With DFT-HSE06, we obtain for Sr3BeN2O (space group P4/mmm) a computed E$_g$ (direct) of 2.031 eV.